Calculated properties

Sn$_2$SeTe, sheet by r2SCAN => ionization potential 4.01 eV
NaGeSb (space group P6$_3$mc) by RPA@r2SCAN => formation energy per atom -0.24 eV per atom
NiSnCl6 (space group R-3) by SevenNet-0 (machine-learned potential) => formation energy per atom -0.78 eV per atom
Mg$_3$Hg$_2$Se$_5$ (space group I$\bar{4}$m2), +0.75% biaxial strain in the (001) plane by LDA => electron effective mass 0.09 mₑ
Ba$_3$PbO$_5$ (space group P$\bar{4}$3m) by MACE-MPA-0 (machine-learned potential) (remark: without LO-TO splitting) => ω$_{max}$(Γ) 569 cm-1
nitrogen (space group C222$_1$) by MS1 => absorption edge at α = 10 μm⁻¹ 9.165 eV, R at 589 nm 2.520 %, n at 589 nm 1.377, imaginary part of the refractive index at 589 nm 0.000, n at 193 nm 1.501, imaginary part of the refractive index at 193 nm 0.000 [measured: N2 (solid): refractive index = 1.22 (4 K)]
GaAlB$_2$As$_4$ (space group Imm2) by TPSSh => calculated electronic band gap 0.67 eV
hexachlorobenzene (C$_6$Cl$_6$) by HSE06+D3 (remark: doubtful) => directionally averaged hole effective mass (harmonic mean) 3.524 mₑ
Co$_3$AgNi$_4$ (space group P4/mmm), on the lattice of Co3CuNi4 by r2SCAN => calculated electronic band gap 0.00 eV
β-mercury sulfide by LDA => R at 589 nm 30.07 %, n at 589 nm 3.152, imaginary part of the refractive index at 589 nm 0.890, n at 193 nm 2.146, imaginary part of the refractive index at 193 nm 1.314 [measured: refractive index = 3.37 (at 589 nm, cation coordination 4, mean if anisotropic)]
ZnInAlSeTe$_3$ (space group P1) by r2SCAN => calculated electronic band gap 1.50 eV
GeC (space group P63/mmc), -3.6% uniaxial strain along [0001], other dimensions held by GFN1-xTB (tight binding) (remark: doubtful: it relaxed to a cell whose proportions differ from the given one's by over 8%; without LO-TO splitting) => ω$_{max}$(Γ) 809 cm-1